SrSe2F10 [C2/c, no. 15], (40-1) surface plane, top layer a half-occupied layer of F, then SeF, F, F, a half-occupied layer of F, Sr, 2 F, F, F, SeF, SeF, F, F, 2 F and Sr / r²SCAN+rVV10 / filled surface states above valence top 0.10 eV / tensile surface stress averaged over directions 0.0 N/m
MgS [F-43m], (110) surface, ending in MgS over MgS / r2SCAN meta-GGA / filled surface states above valence top 0.23 eV / tensile surface stress averaged over directions 0.0 N/m
BaPdWO6 [P312, no. 149], (11-22) surface plane, top layer O, then 2 O / r2SCAN meta-GGA / filled surface states above valence top 0.19 eV / empty surface states below conduction bottom 1.16 eV / tensile surface stress averaged over directions 0.3 N/m
Mg2(BO3)F [Pnma, no. 62], (210) surface plane, top layer O2F, then O / r2SCAN meta-GGA / filled surface states above valence top 0.26 eV / empty surface states below conduction bottom 0.45 eV / tensile surface stress averaged over directions 1.3 N/m
CaO2 [Pna21], (100) surface, ending in O over Ca / r2SCAN meta-GGA / filled surface states above valence top 0.30 eV / empty surface states below conduction bottom 0.85 eV / tensile surface stress averaged over directions 0.5 N/m
Rb2CrF5 [Pnma], (101) surface, ending in Rb over 2 F / r²SCAN+U / filled surface states above valence top 0.59 eV / empty surface states below conduction bottom 0.27 eV / tensile surface stress averaged over directions 0.0 N/m
orthorhombic CsCaI3, (010) surface plane, top layer a half-occupied layer of CsI, then I / r²SCAN+rVV10 / filled surface states above valence top 0.42 eV / tensile surface stress averaged over directions 0.1 N/m
β-CrPO4 [Cmcm], (112) surface, ending in O over O / r²SCAN+U / filled surface states above valence top 0.20 eV / empty surface states below conduction bottom 0.65 eV / tensile surface stress averaged over directions 2.6 N/m
cubic MgO2, (110) surface plane, top layer O, then Mg2O2 / r2SCAN meta-GGA / filled surface states above valence top 0.39 eV / empty surface states below conduction bottom 1.00 eV / tensile surface stress averaged over directions 1.2 N/m
BaMnSbF [P4/nmm, no. 129], (100) surface plane, top layer BaMnSbF, then BaMnSbF / r²SCAN+rVV10 / filled surface states above valence top 0.22 eV / tensile surface stress averaged over directions -0.1 N/m
Ca3Ga2As4 [Pnnm, no. 58], (110) surface plane, top layer As, then Ga, Ca and As / r2SCAN meta-GGA / filled surface states above valence top 0.20 eV / tensile surface stress averaged over directions 0.1 N/m
alpha-CsB5O8, (011) surface plane, top layer B, then O / r2SCAN meta-GGA / filled surface states above valence top 0.53 eV / tensile surface stress averaged over directions 0.7 N/m